First-principles data

compound; system; functional; remark; segregation energy from an interstitial site in bulk RhAl (negative if bound) (most stable site) [eV]
interstitial H at the RhAl(110)/O-terminated α-quartz SiO2(0001) interface; area per solute 1.25 nm², supercell with 10:6 surface cells, rotation angle 0°, in-plane strains in SiO2 of 0.9% and -1.1%; GGA-PBEsol; "not checked against measurements; an idealized interface, with no sites tried inside the SiO2; the partner has distorted"; -1.99
F interstitial at the Σ3 (111)[1-10] symmetric tilt grain boundary in CsCl-type RhAl; solute coverage of one atom per 0.61 nm²; r2SCAN meta-GGA; not checked against measurements; -2.11